Formula & Space group & Functional & Partial charge on oxygen from Bader analysis [e] \\
\hline
Li$_3$TcO$_4$ & #121 & r2SCAN & -1.21 \\
LiPrTiO$_4$ & #129 & r2SCAN & -1.34 \\
Li$_5$Tc$_3$O$_{13}$ & #173 & r2SCAN & -0.95 \\
Li$_3$VO$_4$ & #121 & PBEsol & -1.20 \\